Within r2SCAN+rVV10, melt-quenched amorphous La-Hf-Al-Mg-O-N (cation ratio La:Hf:Al:Mg = 48:25:17:10, N/(N+O) = 0.29) (remark: a learned potential made the glass) is found to have a density of 6.469 g/cm^3, an E-modulus of 99.367 GPa, a mean coordination of the cations of 5.616, a bond length averaged over all bonds of 2.284 Å and a formation energy E_f of -2.918 eV per atom.
Within r2SCAN+rVV10, melt-quenched amorphous Ge–Se–S (32 at.% Ge, 31 at.% Se and 37 at.% S) (remark: a learned potential made the glass) is found to have a density of 3.342 g/cm^3, an E-modulus of 14.114 GPa, an average coordination number Z of 2.627, a bond length averaged over all bonds of 2.298 Å and a formation energy E_f of -0.235 eV per atom.
Within r2SCAN+rVV10, melt-quenched amorphous ZrTaBaLaOx (Zr:Ta:Ba:La = 55:30:10:5) (remark: a learned potential made the glass) is found to have a density of 6.438 g/cm^3, an E-modulus of 117.051 GPa, a mean coordination of the cations of 6.624, a bond length averaged over all bonds of 2.217 Å and a formation energy E_f of -3.457 eV per atom.
melt-quenched amorphous Hf-Al-La-O-N (cation ratio Hf:Al:La = 50:25:25, N/(N+O) = 0.11) was studied in r2SCAN+rVV10 (remark: a learned potential made the glass), where its density equals 7.395 g/cm^3, its E-modulus equals 125.140 GPa, its mean coordination of the cations equals 5.886, its bond length averaged over all bonds equals 2.174 Å and its formation energy E_f equals -3.382 eV per atom.
amorphous Al61Si31Sr8 oxide was studied in a learned potential, where its density equals 2.812 g/cm^3, its atomic number density equals 76.355 atoms/nm³ and its average cation CN equals 4.447.
Within r2SCAN+rVV10, melt-quenched amorphous Ge–Se (17 at.% Ge and 83 at.% Se) (remark: a learned potential made the glass) is found to have a density of 4.16 g/cm^3.
melt-quenched amorphous Si–Te–Se (12 at.% Si, 80 at.% Te and 8 at.% Se) was studied in r2SCAN+rVV10 (remark: a learned potential made the glass), where its density equals 5.18 g/cm^3.
melt-quenched amorphous zirconium titanium oxide (Ti/(Zr+Ti) = 0.39) was studied in r2SCAN+rVV10 (remark: a learned potential made the glass), where its density equals 4.99 g/cm^3.
Within DFT-r2SCAN, a-Co–Ta–B (64 at.% Co, 10 at.% Ta and 26 at.% B) (remark: a learned potential made the glass) is found to have a density of 9.69 g/cm^3.
Within r2SCAN+rVV10, melt-quenched amorphous Si-Al-B-O-N (cation ratio Si:Al:B = 40:38:22, N/(N+O) = 0.17) (remark: a learned potential made the glass) is found to have a density of 2.553 g/cm^3, an E-modulus of 94.317 GPa, a mean coordination of the cations of 3.896, a bond length averaged over all bonds of 1.681 Å and a formation energy E_f of -2.572 eV per atom.
Within r2SCAN+rVV10, melt-quenched amorphous Sb–Te (44 at.% Sb and 56 at.% Te) (remark: a learned potential made the glass) is found to have a density of 5.90 g/cm^3.
a-Mg–Ni–Al (60 at.% Mg, 21 at.% Ni and 19 at.% Al) was studied in DFT-r2SCAN (remark: a learned potential made the glass), where its density equals 2.937 g/cm^3, its average coordination number Z equals 12.02, its bond length averaged over all bonds equals 2.917 Å and its formation energy E_f equals -0.110 eV per atom.
Within DFT-r2SCAN, a-Mo–Nb–Co (73 at.% Mo, 18 at.% Nb and 9 at.% Co) (remark: a learned potential made the glass) is found to have a density of 9.554 g/cm^3, an average coordination number Z of 12.927, a bond length averaged over all bonds of 2.878 Å and a formation energy E_f of 0.272 eV per atom.
melt-quenched amorphous AgSbTe (atomic ratio Ag:Sb:Te = 25:25:50) was studied in r2SCAN+rVV10 (remark: a learned potential made the glass), where its density equals 6.64 g/cm^3.
Within DFT-r2SCAN, a-Fe–Al–B (65 at.% Fe, 20 at.% Al and 15 at.% B) (remark: a learned potential made the glass) is found to have a density of 6.32 g/cm^3.
Within a learned potential, melt-quenched amorphous SiYAlOx (Si:Y:Al = 59:34:7) is found to have a density of 3.312 g/cm^3, an atomic number density of 72.019 atoms/nm³ and an average cation CN of 4.867.